LAK on r2SCAN geometries predicts that an O atom (bonded to 1 In and 2 Ga; 3.55 Å from the defect) at an O vacancy (charge +2; the missing O was bonded to 2 In and 1 Zn; nearest metals In at 2.2 Å, In at 2.5 Å, Zn at 2.7 Å, Ga at 3.4 Å and Ga at 3.5 Å) in amorphous mixed oxide of indium, gallium and zinc in the atomic proportions 1:3:2 (remark: such values missed their lab check; a learned potential made the glass; includes a lasting rearrangement of the glass) has a C_Q(¹⁷O) of -2.62 MHz.
DFT-r2SCAN predicts that an O atom (of a hydroxyl; neighbours Zn at 1.86 Å (which has 3 O), Zn at 1.96 Å (5 O); H at 0.983 Å; 0.98 Å from the defect) at interstitial H (charge +1; as a hydroxyl; nearest metals Zn at 2.3 Å, Zn at 2.4 Å, Ga at 2.5 Å, Ga at 2.8 Å and In at 3.2 Å) in InGaZnO4 (amorphous, quench rate = 270 K/ps) (remark: such values missed their lab check; a learned potential made the glass) has a C_Q(¹⁷O) of 6.30 MHz and a η (EFG) of 0.34.
LAK on r2SCAN geometries gives an O atom (bonded to 1 In and 2 Ga at 1.84 to 2.09 Å) in amorphous In-Ga-Zn oxide (In:Ga:Zn = 4:2:3) (defect-free, quenched sample 6) (remark: such values missed their lab check; a learned potential made the glass) a C_Q(¹⁷O) of 4.87 MHz.
HSE06 on r2SCAN geometries predicts that an O atom (bonded to 3 Ga; 3.46 Å from the defect) at an O vacancy (charge 0; the missing O was bonded to 3 Ga; nearest metals Ga at 1.3 Å, Ga at 1.8 Å, Ga at 1.9 Å, Ga at 3.2 Å and Ga at 3.4 Å) in amorphous Ga2O3 (remark: such values missed their lab check; a learned potential made the glass; includes a lasting rearrangement of the glass) has a C_Q(¹⁷O) of 6.34 MHz.
LAK on r2SCAN geometries predicts that an O atom (bonded to 1 Ga and 2 Zn; 2.83 Å from the defect) at an O vacancy holding one H (charge +1; as H on metal; the missing O was bonded to 1 Ga and 3 Zn; nearest metals Zn at 1.5 Å, Zn at 2.1 Å, Zn at 2.1 Å, Ga at 2.4 Å and Zn at 3.4 Å) in amorphous GaZnO_x (Ga/Zn = 1/5) (remark: such values missed their lab check; a learned potential made the glass) has a C_Q(¹⁷O) of 3.59 MHz.
DFT-r2SCAN gives an O atom (of a hydroxyl; neighbours In at 2.10 Å (which has 5 O), In at 2.15 Å (6 O); H at 0.979 Å; 0.98 Å from the defect) at interstitial H (charge -1; as a hydroxyl; nearest metals Ga at 2.5 Å, In at 2.6 Å, Ga at 2.7 Å, In at 2.7 Å and In at 3.5 Å) in amorphous In-Ga oxide (In:Ga = 1:2) (remark: such values missed their lab check; a learned potential made the glass; metals trap two of the electrons, and in HSE06 such forms are almost never as stable as charge +1; includes a lasting rearrangement of the glass) a C_Q(¹⁷O) of 6.58 MHz and a η (EFG) of 0.59.
LAK on r2SCAN geometries gives an O atom (bonded to 1 In, 1 Ga and 1 Zn; to 2 In, 1 Ga and 1 Zn without the defect; 3.03 Å from the defect) at interstitial H (charge -1; as a hydroxyl; nearest metals Zn at 2.3 Å, Zn at 2.4 Å, Ga at 2.7 Å, Zn at 2.7 Å and Ga at 2.7 Å) in amorphous mixed oxide of indium, gallium and zinc in the atomic proportions 2:2:1 (remark: such values missed their lab check; a learned potential made the glass; the structure isn't a minimum in HSE06; metals trap two of the electrons, and in HSE06 such forms are almost never as stable as charge +1) a C_Q(¹⁷O) of 3.80 MHz.
LAK on r2SCAN geometries gives an O atom (bonded to 1 In, 1 Ga and 1 Zn; 2.96 Å from the defect) at an O vacancy (charge 0; the missing O was bonded to 1 In, 1 Ga and 1 Zn; nearest metals Zn at 1.5 Å, Ga at 1.7 Å, In at 2.1 Å, Ga at 2.9 Å and Zn at 3.5 Å) in amorphous In-Ga-Zn oxide (In:Ga:Zn = 2:1:1) (remark: such values missed their lab check; a learned potential made the glass) a C_Q(¹⁷O) of 3.83 MHz.
DFT-r2SCAN predicts that an O atom (bonded to 2 In and 1 Zn; to 2 In and 2 Zn without the defect; 1.65 Å from the defect) at an O vacancy holding two H (charge +2; as one H on metal and a hydroxyl; the missing O was bonded to 2 In and 1 Ga; nearest metals In at 2.1 Å, In at 2.4 Å, Ga at 2.4 Å, Ga at 3.2 Å and Zn at 3.5 Å) in amorphous mixed oxide of indium, gallium and zinc in the atomic proportions 3:1:2 (remark: such values missed their lab check; a learned potential made the glass; the sign means little, as η is near 1) has a C_Q(¹⁷O) of 4.12 MHz and a η (EFG) of 0.96.
LAK on r2SCAN geometries gives an O atom (bonded to 1 In, 1 Ga and 2 Zn at 1.93 to 2.11 Å) in amorphous mixed oxide of indium, gallium and zinc in the atomic proportions 5:1:3 (defect-free, melt-quenched sample 3) (remark: such values missed their lab check; a learned potential made the glass) a C_Q(¹⁷O) of 3.12 MHz.